compound; space group; method; S-wave velocity of the polycrystalline material [km/s]; θD^el [K]
Rb4HCl3; #139; PET-OMat-S (machine-learned potential); 1.727; 173.0
intermetallic SrGa2; #191; PBEsol; 2.611; 293.8